Computed values

Task: estimate the DFT-r2SCAN result for SnSi3C [Imm2].
Answer: lattice constant a 3.697 Å, lattice constant b 3.753 Å, lattice constant c 26.47 Å, density 3.888 g/cm³, mean distance to the nearest neighbour 2.240 Å and shortest distance between two atoms 2.081 Å